Q: What does HSE06 ΔSCF on r2SCAN geometries give for a Ga atom (neighbours O at 1.77, 1.86 and 1.92 Å; H at 1.56 Å; nearest metal Ga at 2.94 Å; 1.56 Å from the defect) at an O vacancy holding two H (charge 0; as two H on metals; the missing O was bonded to 4 Ga; nearest metals Ga at 1.8 Å, Ga at 2.1 Å, Ga at 2.2 Å, Ga at 2.3 Å and Ga at 3.2 Å) in glassy Ga2O3 (remark: not checked against measurements; a learned potential made the glass)?
A: The core-level Ga 2p binding-energy shift (relative to its element's mean in the defect-free film) is -0.15 eV.